Simulation summary

## Ag₃GeF₇ (R3m, #160), +3% strain applied along the [11-20] axis
DFT (PBEsol) results
calculated electronic band gap: 0.60 eV

## C₁₆H₆F₄N₂O₂ (P2₁/c, #14), external pressure of 6 GPa
HSE06+D3(BJ) results
remark: doubtful: the cell isn't fully relaxed; without LO-TO splitting
maximum zone-center phonon frequency (no LO-TO splitting): 3473 cm-1

## Fe₅B₂Si (I4/mcm, #140), external pressure of 9 GPa
PBEsol+DMFT results
largest screened d-shell local moment in the paramagnetic phase: 0.774 μ_B
maximum short-time (τ = 0) d-shell moment: 1.865 μ_B
quasiparticle mass enhancement: 2.031

## Pt₂CoAl₃ (P4/mmm, #123)
LAK results
calculated electronic band gap: 0.00 eV